Computed values

Stillinger-Weber (force field) gives CdS₃Se₂Zn₄ (I4̄m2, tetragonal) a C44 of 28.56 GPa, a Poisson's ratio (Voigt–Reuss–Hill average) of 0.334, a longitudinal wave speed cL in a polycrystal of 4.847 km/s, a polycrystalline shear wave velocity of 2.421 km/s and a Debye temperature from elastic wave velocities of 289.1 K.